{"formula": "LiCuBeGe (lithium copper beryllium germanide)", "sg": "F-43m", "xc": "DFT-HSE06", "theoretical bandgap [eV]": 0.00}
{"formula": "Rb2NiSb2 (rubidium nickel antimonide)", "sg": "Cmcm", "xc": "DFT-HSE06", "theoretical bandgap [eV]": 1.21}
{"formula": "ordered TlI0.5Br0.5", "sg": "R-3m", "xc": "DD-RSH-CAM with spin-orbit coupling", "theoretical bandgap [eV]": 2.80}
{"formula": "FeAl(PO4)2", "sg": "P1", "xc": "r2SCAN+U", "theoretical bandgap [eV]": 3.22}
{"formula": "Sr3ZrAs2S2", "sg": "R-3m", "xc": "DFT-HSE06", "theoretical bandgap [eV]": 0.29}
{"formula": "CaPt2B (calcium platinum boride)", "sg": "P6222", "xc": "DFT-PBE", "theoretical bandgap [eV]": 0.00}
{"formula": "Rb2NaYCl6 (rubidium sodium yttrium chloride)", "sg": "Fm-3m", "xc": "evGW0", "theoretical bandgap [eV]": 8.27}
{"formula": "KAgZnTe2 (potassium silver zinc telluride)", "sg": "I-4m2", "xc": "DFT-HSE06", "theoretical bandgap [eV]": 1.56}
{"formula": "CsLuSiS4", "sg": "P212121", "xc": "DD-RSH-CAM with spin-orbit coupling", "theoretical bandgap [eV]": 4.95}
{"formula": "LiSiBO4", "sg": "I-4", "xc": "DFT-r2SCAN", "theoretical bandgap [eV]": 7.40}
{"formula": "Be2PtS3 (beryllium platinum sulfide)", "sg": "P42/mmc", "xc": "HSEsol", "theoretical bandgap [eV]": 2.52}
{"formula": "Si9Sb", "sg": "R3m", "xc": "DFT-HSE06", "theoretical bandgap [eV]": 0.93}
{"formula": "PbBr2", "sg": "R-3m", "xc": "vdW-DF-cx", "theoretical bandgap [eV]": 2.50, "measured": "PbBr2 (Pnma): band gap = 4.23 eV (from exciton spectrum)"}
{"formula": "NaMgPO4·H2O", "sg": "Pmn21", "xc": "DD-r2SCANH", "theoretical bandgap [eV]": 9.28}
{"formula": "LaNiO2 (lanthanum nickel oxide)", "sg": "P4/mmm", "xc": "r2SCAN+U", "theoretical bandgap [eV]": 0.00}
{"formula": "Cs2AlF7 (cesium aluminum fluoride)", "sg": "P4/mmm", "xc": "DD-r2SCANH with spin-orbit coupling", "theoretical bandgap [eV]": 7.33}
{"formula": "ordered AuBr0.75Cl0.25", "sg": "Cmm2", "xc": "DFT-HSE06", "theoretical bandgap [eV]": 2.60}
{"formula": "Zr2Ir2BiSb (zirconium iridium bismuth antimonide)", "sg": "P3m1", "xc": "r2SCAN+D4", "theoretical bandgap [eV]": 1.15}
{"formula": "RaAg2Hg2S4 (radium silver mercury sulfide)", "sg": "P4/nbm", "xc": "DFT-HSE06", "theoretical bandgap [eV]": 2.52}
{"formula": "KY5Ag4O10 (potassium yttrium silver oxide)", "sg": "P-3m1", "xc": "DFT-HSE06", "theoretical bandgap [eV]": 3.93}
{"formula": "Cs2PbCdF6 (cesium lead cadmium fluoride)", "sg": "Fm-3m", "xc": "PBE0", "theoretical bandgap [eV]": 5.93}
{"formula": "BaMoF6 (barium molybdenum fluoride)", "sg": "Fm-3m", "xc": "r2SCAN+U", "theoretical bandgap [eV]": 1.97}
{"formula": "MgInAlTe4 (magnesium indium aluminum telluride)", "sg": "I-4", "xc": "HSEsol", "theoretical bandgap [eV]": 2.16}
{"formula": "KAuTe2 (potassium gold telluride)", "sg": "P4/mbm", "xc": "DD-r2SCANH with spin-orbit coupling", "theoretical bandgap [eV]": 1.08}
{"formula": "AlTeI7", "sg": "P-1", "xc": "r2SCAN+D4", "theoretical bandgap [eV]": 1.70}
{"formula": "Cs2Ge2I3Br3", "sg": "R3m", "xc": "DFT-HSE06", "theoretical bandgap [eV]": 1.35}
{"formula": "Ca2MnTaO6 (calcium manganese tantalum oxide)", "sg": "P21/m", "xc": "DFT-r2SCAN", "theoretical bandgap [eV]": 0.21}
{"formula": "Ta3SI7", "sg": "P-3m1", "xc": "r2SCAN+rVV10", "theoretical bandgap [eV]": 0.67}
{"formula": "Pa3NbS4 (protactinium niobium sulfide)", "sg": "Pm-3m", "xc": "DFT-r2SCAN", "theoretical bandgap [eV]": 0.00}
{"formula": "Lu6Os7Ge5", "sg": "P-62m", "xc": "DFT-r2SCAN", "theoretical bandgap [eV]": 0.00}
{"formula": "CaSnF4", "sg": "P4/nmm", "xc": "HSE06+D3", "theoretical bandgap [eV]": 4.27}
{"formula": "BaAg2SiO4", "sg": "I-42m", "xc": "DFT-HSE06", "theoretical bandgap [eV]": 2.07}